| Crystal | Symmetry | Case | Method | Remark | Result |
|---|---|---|---|---|---|
| SrAg4 | I4/mmm | neutral Ag vacancy (5-fold site), 25-atom cell | DFT-HSE06 | - | density of states within about 0.4 eV of the Fermi energy 0.301 states/eV per atom |
| CaZn | Cmcm | He$_{\mathrm{i}}^{×}$ center, periodic cell with 24 atoms | DFT-r2SCAN | - | density of states within about 0.4 eV of the Fermi energy 0.696 states/eV per atom |
| MgPtSn | F-43m | Mg$_{\mathrm{i}}^{×}$ center, periodic cell with 24 atoms | mBEEF | - | density of states within about 0.4 eV of the Fermi energy 0.390 states/eV per atom |
| Mo$_3$Si$_5$C$_8$ | R3m | - | SCAN+rVV10 | - | density of states within about 0.4 eV of the Fermi energy 0.333 states/eV per atom |
| La$_3$Pt$_2$AuIn$_3$ | P-62m | - | r2SCAN+rVV10 | - | density of states within about 0.4 eV of the Fermi energy 0.572 states/eV per atom |
| Ba$_2$SrAg | Pnma | - | DFT-HSE06 | - | density of states within about 0.4 eV of the Fermi energy 1.018 states/eV per atom |
| BaZnIn6 | P4/mmm | neutral Ba vacancy, 32-atom cell | HSE12s | - | density of states within about 0.4 eV of the Fermi energy 0.282 states/eV per atom |
| U2W | I4/mmm | - | SOGGA | - | density of states within about 0.4 eV of the Fermi energy 2.107 states/eV per atom |
| trigonal Nb4MoCN4 | P3m1 | neutral vacancy on the C sublattice, cell size N_atoms = 40 | DFT-HSE06 | - | density of states within about 0.4 eV of the Fermi energy 0.174 states/eV per atom |
| HfWRuC | P-6m2 | Cr substituting for W, 1 in 8 | DFT-PBEsol | - | density of states within about 0.4 eV of the Fermi energy 0.570 states/eV per atom |
| USSe | Pnma | - | mBEEF | - | density of states within about 0.4 eV of the Fermi energy 0.886 states/eV per atom; spin polarization around the Fermi energy 97.90 %; maximum spin magnetic moment on a single atom 2.077 μ_B |
| HfNiSi$_2$ | P4/nmm | - | DFT-PBEsol | - | density of states within about 0.4 eV of the Fermi energy 0.596 states/eV per atom |
| WTi$_5$C$_4$Si$_2$ | P3m1 | Bi$_{\mathrm{Si}}$ center (next to 6 Ti), sublattice concentration 1/8 | DFT-PBEsol | - | density of states within about 0.4 eV of the Fermi energy 0.318 states/eV per atom |
| Pd$_9$CuSn$_2$ | P4/mmm | Al$_{\mathrm{Sn}}$ center, sublattice concentration 1/4 | HSEsol | - | density of states within about 0.4 eV of the Fermi energy 0.556 states/eV per atom |
| Ti$_2$Cu$_2$Al$_{11}$Ga | C2/m | pair in the middle configuration | DFT-r2SCAN | - | density of states within about 0.4 eV of the Fermi energy 0.324 states/eV per atom |
| C15 ZrMo$_2$ | - | Zr$_{\mathrm{Mo}}^{×}$ center, periodic cell with 24 atoms | HSEsol | - | density of states within about 0.4 eV of the Fermi energy 0.461 states/eV per atom |
| Mg$_3$Cd$_5$Si$_4$ | P-43m | - | WC | - | density of states within about 0.4 eV of the Fermi energy 0.165 states/eV per atom |
| NbO | Pm-3m | Er$_{\mathrm{Nb}}$ center, sublattice concentration 1/12 | DFT-PBEsol | doubtful | density of states within about 0.4 eV of the Fermi energy 0.575 states/eV per atom; spin polarization around the Fermi energy -42.64 % |
| Cu$_6$NbO$_8$ | Fm-3m | - | DFT-HSE06 | - | density of states within about 0.4 eV of the Fermi energy 0.266 states/eV per atom |
| Nb$_4$WSi$_3$ | I4/mcm | - | DFT-PBEsol | - | density of states within about 0.4 eV of the Fermi energy 0.564 states/eV per atom |
| Ti$_2$AgAl$_3$ | P3m1 | Mn$_{\mathrm{Ti}}$ center (site 2 of 2), sublattice concentration 1/8 | HSE12s | doubtful: the cells may be in different spin or electronic states, so their differences needn't come from the stated change | density of states within about 0.4 eV of the Fermi energy 0.397 states/eV per atom |
| Ca$_5$LaAg$_4$Ga$_2$ | P4/mmm | pair in the middle configuration | TM | - | density of states within about 0.4 eV of the Fermi energy 0.693 states/eV per atom |
| D022 VAl3 | I4/mmm | Mn substituting for Al (site 1 of 2), 16.7% Mn | DFT (LDA) | - | density of states within about 0.4 eV of the Fermi energy 0.863 states/eV per atom; spin polarization around the Fermi energy 3.54 %; total magnetic moment per cell 0.766 μ_B; maximum spin magnetic moment on a single atom 0.682 μ_B |
| Pd$_8$InSn$_2$ | Immm | Pd$_{\mathrm{Sn}}^{×}$ center, periodic cell with 33 atoms | DFT-PBEsol | - | density of states within about 0.4 eV of the Fermi energy 0.480 states/eV per atom |
| Ca$_3$Ni$_8$In | R3m | - | DFT-PBEsol | - | density of states within about 0.4 eV of the Fermi energy 0.874 states/eV per atom; modulus of rigidity (Hill average) 53.51 GPa; VRH-averaged elastic modulus E 139.4 GPa; second-order elastic constant C$_{11}$ 192.6 GPa; second-order elastic constant C$_{12}$ 84.52 GPa; second-order elastic constant C$_{13}$ 76.20 GPa |
| Ti$_6$PdAu | Pm-3 | Zn$_{\mathrm{Pd}}$ center, sublattice concentration 1/4 | DFT-HSE06 | - | density of states within about 0.4 eV of the Fermi energy 0.716 states/eV per atom |
| TaNbMo$_2$S$_8$ | Pmm2 | Bi$_{\mathrm{Nb}}$ center, sublattice concentration 1/4 | DFT-r2SCAN | - | density of states within about 0.4 eV of the Fermi energy 0.213 states/eV per atom |
| Zr$_5$Si$_3$ | Fmmm | Ge$_{\mathrm{Si}}$ center (9-fold site), sublattice concentration 1/12 | DFT-r2SCAN | - | density of states within about 0.4 eV of the Fermi energy 0.889 states/eV per atom |
| V2Fe3Pt3 | Pmmm | neutral Pt-on-V antisite, 32-atom cell | BEEF-vdW | doubtful | density of states within about 0.4 eV of the Fermi energy 0.787 states/eV per atom; spin polarization around the Fermi energy -68.45 %; total magnetic moment per cell 19.08 μ_B; maximum spin magnetic moment on a single atom 2.736 μ_B |
| YRh2NiSi2 | Imma | neutral Rh-on-Si antisite, 36-atom cell | DFT-r2SCAN | - | density of states within about 0.4 eV of the Fermi energy 0.352 states/eV per atom |
| Hf$_2$Ti$_2$CN$_3$ | P4/mmm | S$_{\mathrm{C}}$ center, sublattice concentration 1/4 | DFT-r2SCAN | - | density of states within about 0.4 eV of the Fermi energy 0.379 states/eV per atom |
| HfSTe | P21/m | - | rVV10 | - | density of states within about 0.4 eV of the Fermi energy 0.150 states/eV per atom |